Simulation summary

PBEsol gives orthorhombic K₄NaLi₃S₂Se₂ [Fmm2, no. 42] a static k value of 9.0.

r2SCAN gives cubic Sn₃InN [Pm3̄m, no. 221] a lowest Γ-point phonon frequency excluding acoustic modes (imaginary reported as negative) of -218.3 cm^-1.

PET-OMat-S (machine-learned potential) gives Sc3N2 [P-3m1] an elastic constant C44 of 36.09 GPa, a νH of 0.263, a speed of sound (longitudinal, polycrystalline) of 7.405 km s⁻¹, a polycrystalline transverse sound velocity of 4.202 km s⁻¹ and a θD from the mean sound velocity of 573.5 K.

B3LYP gives orthorhombic BaSr₂CaO₄ [Cmmm, no. 65] (-2.4% biaxial strain in the (001) plane) a theoretical min. direct gap of 4.665 eV.

PBEsol gives orthorhombic ordered Hf₀.₅Zr₀.₅Ga [Amm2, no. 38] a νH of 0.257, a speed of sound (longitudinal, polycrystalline) of 4.979 km s⁻¹, a polycrystalline transverse sound velocity of 2.848 km s⁻¹ and a θD from the mean sound velocity of 356.6 K.

PBEsol predicts that rhombohedral CaBiO₃ [R3, no. 146] (remark: without LO-TO splitting) has a maximum zone-center phonon frequency (no LO-TO splitting) of 567 cm^-1.

r2SCAN+D3(BJ)-ATM gives hexagonal BaCaBO₃F [P6̄, no. 174] a static k value of 11.9.

vdW-DF3-opt1 predicts that NaCdP [P63/mmc] has a bulk modulus K of 36 GPa.

r2SCAN predicts that tetragonal ZrInZn₂ [P4/mmm, no. 123] has a ρλ figure of merit for c-axis transport of 14.10 10⁻¹⁶ Ω m².

r2SCAN predicts that tetragonal ordered Sn₀.₇₅Si₀.₂₅S₂ [P4̄, no. 81] has a κl,avg (300 K) of 2.476 W/mK, a lattice thermal conductivity κ⊥ (normal to c) at 300 K of 2.298 W/mK, a c-axis phonon thermal conductivity κph at T = 300 K of 2.833 W/mK and an isotopically pure lattice thermal conductivity κ_pure at 300 K, averaged over x, y and z of 2.503 W/mK.

r2SCAN gives Pd2In3 [P-3m1] a volume of 20.0 Å³/atom.

MACE-MPA-0 (machine-learned potential) gives PdCuSbO [P4/nmm] a lowest Γ-point phonon frequency excluding acoustic modes (imaginary reported as negative) of 31.33 cm^-1.

r2SCAN gives orthorhombic V₂Al [Cmcm, no. 63] (at 6 GPa) a lowest Γ-point phonon frequency excluding acoustic modes (imaginary reported as negative) of 170.0 cm^-1.

r2SCAN predicts that Al5As2Sb3 [R-3m] (-3% biaxial strain in the (11-20) plane, other dimensions held) has a mean nearest-neighbor separation of 2.646 angstrom, a shortest Sb–neighbor distance in the first coordination shell of 2.755 angstrom and a maximum distance from Sb to its first-shell neighbors of 2.840 angstrom.

SevenNet-l3i5 (machine-learned potential) predicts that cubic BaLaSc₂O₆ [Fm3̄m, no. 225] has a volume of 14.2 Å³/atom.

v2-sregTM predicts that orthorhombic YGe₃ [Cmcm, no. 63] (+1% uniaxial strain along [010]) has an average DOS within approximately ±0.2 eV of the Fermi level of 0.302 states/eV per atom.

r2SCAN predicts that orthorhombic CsRbPdS₂ [Imm2, no. 44] has a volume of 28.1 Å³/atom.

PBEsol predicts that TiRhAl4 [Cmmm] has a volume of 18.1 Å³/atom.

PBEsol predicts that TaZr2Mn [Immm] has a formation enthalpy of 0.09 eV/atom.

r2SCAN predicts that tetragonal Ag₂AlGaS₄ [I4̄, no. 82] has a theoretical band gap of 2.04 eV.

PBEsol predicts that IrGe2 [Pnnm] has a volume of 16.9 Å³/atom.

r2SCAN predicts that monoclinic K₂PbSTe [P2₁/m, no. 11] has a volume of 39.2 Å³/atom.

HSE12s predicts that Al4PSb3 [P-4m2] has a theoretical band gap of 1.39 eV.

HSE06 predicts that Ca2ICl3 [Cm] (remark: doubtful: it includes the strain energy of another functional's geometry) has a formation enthalpy of -2.35 eV/atom.